We ran BEEF-vdW on Ni2AuCd in P4/mmm and found that its calculated band gap is 0.00 eV.
When Zn2HfO4 in Cmmm is calculated with DFT (r2SCAN), the calculated band gap is 2.81 eV.
When SrSe2 in C2/c is calculated with HSE12, the calculated band gap is 1.76 eV.
When TiPtSe3Te in P3m1 (on the lattice of HfPtSe3Te) is calculated with HSE06+D3(BJ), the calculated band gap is 0.00 eV.